{"formula": "Li8N2Se", "sg": "I4_1md, No. 109", "xc": "DFT (r2SCAN)", "vibrational frequency with the highest IR intensity [cm⁻¹]": 455, "intensity of the strongest IR band [km/mol]": 1973, "total infrared intensity [km/mol]": 6053, "highest LO frequency of the IR-active modes [cm⁻¹]": 713}
{"formula": "CaMgSi2P4", "sg": "I-4, No. 82", "xc": "DFT (r2SCAN)", "vibrational frequency with the highest IR intensity [cm⁻¹]": 509, "intensity of the strongest IR band [km/mol]": 1279, "total infrared intensity [km/mol]": 4609, "highest LO frequency of the IR-active modes [cm⁻¹]": 541}
{"formula": "Ag3AsSe4", "sg": "Pmn2_1, No. 31", "xc": "r²SCAN+rVV10 and r²SCAN", "vibrational frequency with the highest IR intensity [cm⁻¹]": 260, "intensity of the strongest IR band [km/mol]": 218, "total infrared intensity [km/mol]": 700, "highest LO frequency of the IR-active modes [cm⁻¹]": 283}
{"formula": "cesium tetrathiotungstate (Cs2WS4)", "sg": "Pnma, No. 62", "xc": "r²SCAN+rVV10 and r²SCAN", "vibrational frequency with the highest IR intensity [cm⁻¹]": 467, "intensity of the strongest IR band [km/mol]": 353, "total infrared intensity [km/mol]": 1155, "highest LO frequency of the IR-active modes [cm⁻¹]": 494}
{"formula": "YCoTeO6", "sg": "P-31c, No. 163", "xc": "r²SCAN+U", "vibrational frequency with the highest IR intensity [cm⁻¹]": 511, "intensity of the strongest IR band [km/mol]": 2566, "total infrared intensity [km/mol]": 6072, "highest LO frequency of the IR-active modes [cm⁻¹]": 747}
{"formula": "aluminum monotelluride (AlTe)", "sg": "P6_3/mmc, No. 194", "xc": "r²SCAN+rVV10 and r²SCAN", "vibrational frequency with the highest IR intensity [cm⁻¹]": 261, "intensity of the strongest IR band [km/mol]": 337, "total infrared intensity [km/mol]": 365, "highest LO frequency of the IR-active modes [cm⁻¹]": 293}
{"formula": "Zn2TaN3 (zinc tantalum nitride)", "sg": "Cmc2_1, No. 36", "xc": "DFT (r2SCAN)", "vibrational frequency with the highest IR intensity [cm⁻¹]": 699, "intensity of the strongest IR band [km/mol]": 1501, "total infrared intensity [km/mol]": 6298, "highest LO frequency of the IR-active modes [cm⁻¹]": 847}
{"formula": "Co3MnSe4 (cobalt manganese selenide)", "sg": "P-43m, No. 215", "xc": "r²SCAN+U and PBEsol+U", "vibrational frequency with the highest IR intensity [cm⁻¹]": 222, "intensity of the strongest IR band [km/mol]": 624, "total infrared intensity [km/mol]": 825, "highest LO frequency of the IR-active modes [cm⁻¹]": 270}
{"formula": "lithium hexathiohypodiphosphate (Li4P2S6)", "sg": "P-3m1, No. 164", "xc": "DFT (r2SCAN)", "vibrational frequency with the highest IR intensity [cm⁻¹]": 566, "intensity of the strongest IR band [km/mol]": 1614, "total infrared intensity [km/mol]": 5594, "highest LO frequency of the IR-active modes [cm⁻¹]": 609}
{"formula": "La4Ga2O9", "sg": "P21/c", "xc": "DFT (r2SCAN)", "vibrational frequency with the highest IR intensity [cm⁻¹]": 282, "intensity of the strongest IR band [km/mol]": 1389, "total infrared intensity [km/mol]": 11562, "highest LO frequency of the IR-active modes [cm⁻¹]": 772}
{"formula": "Bi2ZnO4 (bismuth zinc oxide)", "sg": "C2/m, No. 12", "xc": "r²SCAN+rVV10 and r²SCAN", "vibrational frequency with the highest IR intensity [cm⁻¹]": 115, "intensity of the strongest IR band [km/mol]": 1226, "total infrared intensity [km/mol]": 5838, "highest LO frequency of the IR-active modes [cm⁻¹]": 592}
{"formula": "BaNb2F12", "sg": "P1", "xc": "DFT (r2SCAN)", "vibrational frequency with the highest IR intensity [cm⁻¹]": 622, "intensity of the strongest IR band [km/mol]": 546, "total infrared intensity [km/mol]": 4694, "highest LO frequency of the IR-active modes [cm⁻¹]": 730}
{"formula": "RbBiO2 (rubidium bismuth oxide)", "sg": "C2/c, No. 15", "xc": "DFT (r2SCAN)", "vibrational frequency with the highest IR intensity [cm⁻¹]": 225, "intensity of the strongest IR band [km/mol]": 1084, "total infrared intensity [km/mol]": 2192, "highest LO frequency of the IR-active modes [cm⁻¹]": 593}
{"formula": "YNiF5 (yttrium nickel fluoride)", "sg": "C2/c, No. 15", "xc": "r²SCAN+U and HSE06", "vibrational frequency with the highest IR intensity [cm⁻¹]": 497, "intensity of the strongest IR band [km/mol]": 597, "total infrared intensity [km/mol]": 1963, "highest LO frequency of the IR-active modes [cm⁻¹]": 639}
{"formula": "BaPr2NiO5", "sg": "Immm", "xc": "r²SCAN+U and HSE06", "vibrational frequency with the highest IR intensity [cm⁻¹]": 301, "intensity of the strongest IR band [km/mol]": 1471, "total infrared intensity [km/mol]": 6860, "highest LO frequency of the IR-active modes [cm⁻¹]": 712}
{"formula": "pseudobrookite-type iron dititanate", "xc": "r²SCAN+U and HSE06", "vibrational frequency with the highest IR intensity [cm⁻¹]": 384, "intensity of the strongest IR band [km/mol]": 2708, "total infrared intensity [km/mol]": 11682, "highest LO frequency of the IR-active modes [cm⁻¹]": 860}
{"formula": "monoclinic Mo8O23", "sg": "P2/c, No. 13", "xc": "r²SCAN+U and PBEsol+U", "vibrational frequency with the highest IR intensity [cm⁻¹]": 657, "intensity of the strongest IR band [km/mol]": 14926, "total infrared intensity [km/mol]": 61766, "highest LO frequency of the IR-active modes [cm⁻¹]": 1011}
{"formula": "NaMg4V3O12 (sodium magnesium vanadium oxide)", "sg": "I-42d, No. 122", "xc": "DFT (r2SCAN)", "vibrational frequency with the highest IR intensity [cm⁻¹]": 789, "intensity of the strongest IR band [km/mol]": 6006, "total infrared intensity [km/mol]": 14489, "highest LO frequency of the IR-active modes [cm⁻¹]": 937}
{"formula": "gallium vanadate (GaVO4)", "sg": "C2/m, No. 12", "xc": "DFT (r2SCAN)", "vibrational frequency with the highest IR intensity [cm⁻¹]": 488, "intensity of the strongest IR band [km/mol]": 1828, "total infrared intensity [km/mol]": 8549, "highest LO frequency of the IR-active modes [cm⁻¹]": 1058}
{"formula": "MgCrO4·5H2O", "sg": "P-1, No. 2", "xc": "r²SCAN+rVV10 and r²SCAN", "vibrational frequency with the highest IR intensity [cm⁻¹]": 3439, "intensity of the strongest IR band [km/mol]": 2524, "total infrared intensity [km/mol]": 20090, "highest LO frequency of the IR-active modes [cm⁻¹]": 3672}
{"formula": "InAlCrF6 (indium aluminum chromium fluoride)", "sg": "C2, No. 5", "xc": "r²SCAN+U and HSE06", "vibrational frequency with the highest IR intensity [cm⁻¹]": 581, "intensity of the strongest IR band [km/mol]": 510, "total infrared intensity [km/mol]": 2735, "highest LO frequency of the IR-active modes [cm⁻¹]": 658}
{"formula": "Sr2TaN3 (strontium tantalum nitride)", "sg": "Cmc2_1, No. 36", "xc": "DFT (r2SCAN)", "vibrational frequency with the highest IR intensity [cm⁻¹]": 656, "intensity of the strongest IR band [km/mol]": 1773, "total infrared intensity [km/mol]": 6226, "highest LO frequency of the IR-active modes [cm⁻¹]": 887}
{"formula": "BaSi4O9", "sg": "P321", "xc": "DFT (r2SCAN)", "vibrational frequency with the highest IR intensity [cm⁻¹]": 754, "intensity of the strongest IR band [km/mol]": 2032, "total infrared intensity [km/mol]": 11348, "highest LO frequency of the IR-active modes [cm⁻¹]": 1105}
{"formula": "CoAs2O6", "sg": "P-31m", "xc": "PBEsol+U", "vibrational frequency with the highest IR intensity [cm⁻¹]": 536, "intensity of the strongest IR band [km/mol]": 2900, "total infrared intensity [km/mol]": 6082, "highest LO frequency of the IR-active modes [cm⁻¹]": 743}